Simulation summary

- bare TiN(100) versus amorphous Si3N4 with 4.3 NH2 and 4.3 NH per nm², initial uptake of RuO4 after the inhibitor butylamine (100 Pa; a full layer wherever it stays), precursor at 10 Pa: transition-state theory on rev-vdW-DF2//r2SCAN+rVV10 (no better than guessing on published processes) (remark: this method missed its lab check on sticking probabilities; first steps on ideal surfaces, not a film's selectivity; one patch of a glass that a learned potential made; the slab has a lower form; this approach missed its lab check on selectivity; uptake on Si3N4 may be too low; uptake on TiN(100) is rough) log10 of the uptake rate on TiN(100) over that on Si3N4 (150 °C) 9.5, log10 of the uptake rate on TiN(100) over that on Si3N4 (250 °C) 9.0
- O-terminated TiN(111) (1 ML of O on the sites of the next N layer, with H on one third of the O atoms), surface O atom (bonded to 3 Ti, and to Al of the adsorbate; level with the adsorbate-free surface's top heavy atom) beside intact adsorbed AlEt3, coverage 1.08 per nm²: r2SCAN on r2SCAN+rVV10 geometries (remark: an idealized termination) Bader charge of O (ground state) -1.43 e, Bader charge of O (with the core hole, counting its charge) -0.91 e
- sublimation of Ga2(NiPr2)2H4, molecular crystal, space group C2/c, 2 formula units per primitive cell, hypothetical packing copied from the Al analogue: rev-vdW-DF2 (remark: this method missed its lab check on differences between like compounds; probably too high, as the crystal has no thermal expansion or disorder; a very soft mode may overstate the entropy and pressure) sublimation entropy at 298 K and 1 bar 216 J/(mol K)
- Ti–I pair (neutral atoms, isolated), lowest electronic state found, spin-unrestricted: scalar-relativistic r2SCAN expectation value of S² (1.2 Å apart) 8.77, expectation value of S² (1.3 Å apart) 8.76, expectation value of S² (1.4 Å apart) 3.77, expectation value of S² (1.5 Å apart) 3.78, expectation value of S² (1.6 Å apart) 0.76, expectation value of S² (1.8 Å apart) 0.78
- hexagonal pentatitanium trisilicide (#193), silver-for-silicon substitution: optB86b-vdW on r2SCAN geometries (remark: not checked against measurements) solution energy (against bulk Ag and bulk Si) 2.82 eV
- OH-terminated amorphous Al2O3 (7.2 OH nm⁻²), reaction OH* + FC6H4NH2 → C6H5FN* + H2O, 1.11 nm² cell, gas at 10 Pa: transition-state theory on ωB97M-V//r2SCAN+rVV10 (remark: r2SCAN+rVV10 missed its lab check on sticking probabilities; one patch of a glass that a learned potential made; the slab has a lower form) Arrhenius activation energy of the reaction from the adsorbed state (250 °C) 1.57 eV, log10 of the rate constant of the reaction from the adsorbed state in s⁻¹ (250 °C) -2.7, log10 of the reverse rate constant in s⁻¹ (250 °C) 7.6, log10 of the reaction probability per collision (250 °C) -7.6
- polar Pca2₁ phase of Hf0.5Zr0.5O2 with 6.25 cat.% Ga and F on 3.12% of anion sites, stress-free, one quasi-random Hf15Zr15Ga2O62F2 cell, uniform polarization reversal through the tetragonal structure: r2SCAN+rVV10 (remark: the tetragonal structure is distorted) mean travel of the anions relative to the cations 0.511 Å, effective charge of an anion over its travel -1.88 e
- OH-terminated amorphous SiO2 (4.1 OH nm⁻²), reaction O-H* + Hf(NO3)4 → O-Hf(NO3)3* + HNO3, 1.45 nm² cell: ωB97M-V//r2SCAN+rVV10 (remark: r2SCAN+rVV10 missed its lab check on barriers; one patch of a glass that a learned potential made; the slab has a lower form) activation barrier (from the adsorbed state) 1.05 eV, transition-state energy (relative to the separated reactants) -0.55 eV
- a-InGaZnO (In:Ga:Zn = 1:4:1), O atom (bonded to 2 Ga and 1 Zn; 3.42 Å from the defect) at an O vacancy (charge 0; the missing O was bonded to 3 Ga; nearest metals Ga at 1.6 Å, Ga at 1.7 Å, Ga at 2.4 Å, Ga at 2.8 Å and Ga at 3.2 Å): LAK on r2SCAN geometries (remark: such values missed their lab check; a learned potential made the glass) quadrupole coupling C_Q of ¹⁷O 4.90 MHz
- gas-phase dissociation SnCl2(OEt) → SnCl2 + OEt: r2SCAN-D4//ωB97X-D3(BJ) (remark: not checked against measurements; a structure keeps a stray imaginary mode) bond dissociation energy at 0 K 1.33 eV
- Br⁺ fragment ion production via e⁻ + SiOClBr → SiOCl + Br⁺ + 2e⁻ in the gas phase: ωB97M-V//ωB97X-D3(BJ) (remark: not checked against measurements) thermochemical threshold energy at 0 K 15.26 eV
- an O vacancy near the interface of monoclinic HfO2(001) on amorphous SiO2, 3.4 Å into the amorphous SiO2 from interface 1, at a site bonded to 2 Si, Fermi level at the VBM of monoclinic HfO2, against O2 molecules: r²SCAN (remark: one site in one model; not checked against measurements) formation energy (charge +2) 3.14 eV, formation energy (charge +1) 4.94 eV, formation energy (charge 0) 6.29 eV, formation energy (charge -1) 11.37 eV, formation energy (charge -2) 16.38 eV
- Si(OSiH3)F2–OSiH3 + H2O (aqueous Si–O cleavage assisted by H3PO4, SiO2 cluster model), 3 further explicit waters, etchant at 1 mol/L, an alternative to the lowest path found, associative path: PBE0-D3(BJ)/SMD//B3LYP-D4 (remark: this method missed its lab check) Gibbs energy barrier at 25 °C (largest rise from the reactants or any minimum reached first) 66.3 kJ/mol
- hydrolysis of the Si–Cl bond of SiCl3-Cl in water, 3 further explicit waters, in pure water, associative path: DLPNO-CCSD(T)/CBS//B3LYP-D4 plus ωB97M-V/SMD solvation (remark: this method missed its lab check) Gibbs energy of the reactant complex relative to the separated reactants (25 °C) 28.4 kJ/mol, Gibbs energy of the first transition state relative to the separated reactants (Si-O forms, 25 °C) 51.3 kJ/mol, Gibbs energy of the first intermediate relative to the separated reactants (adduct, 25 °C) 23.1 kJ/mol, Gibbs energy of the second transition state relative to the separated reactants (H transfer, 25 °C) 31.4 kJ/mol, Gibbs energy of the second intermediate relative to the separated reactants (adduct, 25 °C) 15.6 kJ/mol, Gibbs energy of the third transition state relative to the separated reactants (Si-Cl breaks, 25 °C) 19.1 kJ/mol
- cubic tungsten (#229), 71° mixed dislocations with b = 1/2⟨111⟩, Burgers vector 1/2⟨111⟩, line along ⟨111⟩, glide plane (110), dipole array with cores 22 Å apart: GGA-PBEsol (remark: not checked against measurements) lowest change in an atom's Voronoi volume from the bulk (at the core) -5.0 %, highest change in an atom's Voronoi volume from the bulk (at the core) 13.2 %, width holding 25% to 75% of the edge component's slip 5.2 Å
- antiparallel bilayer of MoS2 in AbA CbC stacking, sites lettered from the bottom, anions in capitals: rev-vdW-DF2 (remark: not checked against measurements) valence band maximum relative to the vacuum above -5.746 eV, conduction band minimum relative to the vacuum above -4.419 eV
- polar orthorhombic (Pca21) Hf0.5Zr0.5O2 with Mg on 6.25% of the cation sites and compensating vacancies on 3.12% of the O sites, stress-free, one quasi-random Hf15Zr15Mg2O62 cell, uniform polarization reversal with the polar and spacer layers swapping roles: HSE06 on r2SCAN+rVV10 geometries calculated band gap (at the transition state) 5.43 eV
- interstitial H in amorphous In-Zn oxide (In:Zn = 1:5), 150-atom sample no. 3: HSE (remark: a learned potential made the glass; the activation energy is too high, to judge by measurements) long-range migration barrier from the deepest site (charge +1) 1.26 eV
- In at the Σ9 (114)[1-10] symmetric tilt grain boundary in bcc Mo, one solute atom per 0.84 nm²: RPBE (remark: only its sign in r2SCAN was checked against measurements) Rice-Wang change in the work of separation per solute atom (negative if embrittling) (solute at its most stable site on either fracture surface) -1.31 eV
- RP-structured Ba2HfO4, stress-free, space group I4/mmm, the ideal Ruddlesden-Popper cell's axes a ≤ b, single domain at 0 K and fixed strain: r2SCAN+rVV10 with PBEsol's Born charges and ε∞ (remark: not checked against measurements) permittivity between fields of ±1 MV/cm (along b) 31.5, polarization induced by 1 MV/cm (along b) 2.70 μC/cm², energy density stored at 1 MV/cm (along b) 1.35 J/cm³
- InGaZnO4 in a low-density amorphous state at 5.53 g/cm³, Ga atom (bonded to 4 O; 3.83 Å from the defect) at an O vacancy (charge +2; the missing O was bonded to 1 Ga and 2 Zn; nearest metals Zn at 2.2 Å, Ga at 2.3 Å, Zn at 2.5 Å, Zn at 3.1 Å and Ga at 3.7 Å): LAK on r2SCAN geometries (remark: such values missed their lab check; a learned potential made the glass) quadrupole coupling C_Q of ⁷¹Ga 11.0 MHz
- B1 magnesia, silver-for-magnesium substitution, charge -1, no free-carrier scattering, 1e20 defects/cm³: PBEsol (partly with r2SCAN force constants) + T-matrix and Boltzmann transport (remark: the same calculation in r2SCAN missed its lab check on dopants that give free carriers; the defect's scattering is probably a little low) reduction of the lattice thermal conductivity at 300 K 26 %, added thermal resistivity at 300 K 6.6 m K/kW
- gaseous MoOBr2, name: dibromooxomolybdenum: binary-encounter-Bethe (BEB) theory on Hartree-Fock orbitals with an ωB97M-V threshold (remark: not checked against measurements; Hartree-Fock's electronic state may differ from DFT's) electron-impact ionization rate coefficient (Maxwellian electrons, kT = 2 eV) 2.9e-16 m³/s, electron-impact ionization rate coefficient (Maxwellian electrons, kT = 3 eV) 2.6e-15 m³/s, electron-impact ionization rate coefficient (Maxwellian electrons, kT = 5 eV) 1.8e-14 m³/s, electron-impact ionization rate coefficient (Maxwellian electrons, kT = 10 eV) 9.1e-14 m³/s
- rhombohedral ordered PbZr0.5Ti0.5O3 (#160), arsenic interstitial: r2SCAN with HSE06 band edges (remark: a lower state may be missing) highest stable charge 5 e
- bixbyite indium(III) oxide (#206), chromium-for-indium substitution, on the In site with 6 O neighbours at a mean 2.18 Å, net spin 2 μB at charge +1 and 3 μB at charge 0, in a metastable form at charge +1: r²SCAN (remark: this method missed its lab check) transition level above valence band (+1/0) 0.74 eV, transition level below conduction band (+1/0) 0.93 eV
- P21/c monoclinic phase of Hf0.5Zr0.5O2 with Ge dopants occupying 6.25% of cation sites, clamped to the polar phase's (001) plane at -2% biaxial strain, in its own lowest orientation, one quasi-random Hf15Zr15Ge2O64 cell: r2SCAN+rVV10 mean Born effective charge of Ge 4.46 e, mean Born effective charge of Hf 5.16 e, mean Born effective charge of Zr 5.26 e, mean Born effective charge of O -2.58 e
- I⁺ fragment ion production via e⁻ + SiCl2I → SiCl2 + I⁺ + 2e⁻ in the gas phase: r2SCAN-D4//ωB97X-D3(BJ) (remark: not checked against measurements) thermochemical threshold energy at 0 K 12.09 eV
- transition state of the gas-phase ligand exchange Si(CH3)3(N(CH3)2) + Zn(C2H5)2 → Si(CH2CH3)(CH3)3 + Zn(N(CH3)2)(C2H5), singlet path: ωB97X-D3(BJ) Si-N distance (breaking bond) 1.99 Å, Si-N Mayer bond order (breaking bond) 0.60, Zn-C distance (breaking bond) 2.25 Å, Zn-C Mayer bond order (breaking bond) 0.34, Si-C distance (forming bond) 2.21 Å, Si-C Mayer bond order (forming bond) 0.67
- gaseous WCl5(NH2), name: amidopentachlorotungsten: ωB97M-V without VV10//ωB97X-D3(BJ) dipole moment 3.53 D
- a-InGaZnO (In:Ga:Zn = 1:3:6), O atom (bonded to 4 Zn; 3.75 Å from the defect) at an O vacancy (charge +2; the missing O was bonded to 2 Ga and 2 Zn; nearest metals Zn at 2.4 Å, Ga at 2.4 Å, Zn at 2.5 Å, Ga at 3.0 Å and Zn at 3.1 Å): r²SCAN (remark: such values missed their lab check; a learned potential made the glass) quadrupole coupling C_Q of ¹⁷O 2.33 MHz, field-gradient asymmetry η 0.71
- gas-phase dissociative ionization e⁻ + PHEt → PEt⁺ + H + 2 e⁻: ωB97M-V//ωB97X-D3(BJ) (remark: not checked against measurements) thermochemical threshold energy at 0 K 11.23 eV
- the aqueous cleavage of the Si-O bond of Si(OH)-O at a corner of the cage Si4O6, whose other corners bear H (a cluster model of SiO2) by OH⁻, 3 further explicit waters, etchant at 1 mol/L, associative path: ωB97M-V/SMD//B3LYP-D4 (remark: this method missed its lab check; the change with temperature is unreliable) Gibbs energy barrier at 80 °C (largest rise from the reactants or any minimum reached first) 66.2 kJ/mol, log10 of the Eyring rate per bond in s⁻¹ (80 °C, 1 mol/L of etchant) 3.1